Computed values

HSE06 with spin-orbit coupling where it matters, over all directions gives BaMg2O3 in No. 36 a m_e* of 0.38 m0.
r2SCAN, over all directions predicts that zincite (zinc monoxide) has a m_e* of 0.21 m0. As measured, it has an electron mass of 0.29 m_e (wurtzite, polaron mass, cyclotron resonance).
HSE06 with spin-orbit coupling where it matters, over all directions gives 6H-carborundum in No. 186 a m_e* of 0.49 m0. In the lab, SiC (P63mc) shows an electron mass of 0.61 m_e (6H).
DFT (r2SCAN) gives Ag2ZnSiO4 in Pc a m_e* of 0.35 m0.